the (101) twin boundary in MnP-type NiSi with interstitial nitrogen (GB solute coverage = 0.99 atoms nm⁻²) was studied in r2SCAN meta-GGA (remark: not checked against measurements; a lower structure may exist), where its segregation energy from the same sort of site in bulk NiSi (negative if bound) (most stable site) equals -1.63 eV.